First-principles data

DFT (r2SCAN) predicts that LiGdS2 (space group R-3m) has a mean spins with what they induce (Gd) of 7 μB.
r2SCAN+U+rVV10 gives KCaVBr6 (space group C2/c) a mean spins with what they induce (V) of 2 μB.